Calculated properties

Ti4C2AsSe [P-6m2], neutral Ti vacancy (site 2 of 2), 32-atom cell by GGA-PBEsol → density of states N(E) averaged over approximately EF ± 0.4 eV 0.468 states/eV per atom
rhombohedral Mo3 Sb2 V3 (10-10) [R32], 10.1 Å thick film by HSE06 hybrid DFT (remark: doubtful: it includes the strain energy of another functional's geometry) → surface energy γ 2.2 J m-2
rhombohedral Ag3 Cu1 F8 [R-3m] by r2SCAN meta-GGA → unit cell dimension a 7.429 angstrom, length of lattice vector c 9.521 angstrom
Zr4ZnGa [P4/mcc], (101) surface, 8.2 Å film by HSE06 hybrid DFT → work function φ 3.5 eV
K2MnI5 [I4mm], (100) surface, 8.3 Å film by HISS → largest atomic spin magnetic moment 4.432 Bohr magnetons
Ba2SeTe [Pmmn] by GGA-PBEsol → cell volume per atom 38 Å³/atom
rhombohedral Cs1 S2 Sc1 (11-20) [R3m], 13.4 Å thick film by r2SCAN meta-GGA → EA 1.8 eV
YPS [Pnma], Sr substituting for Y (site 2 of 2), 1 in 16 by HSE06 hybrid DFT (remark: doubtful) → cell spin magnetic moment 0.500 Bohr magnetons, largest atomic spin magnetic moment 0.043 Bohr magnetons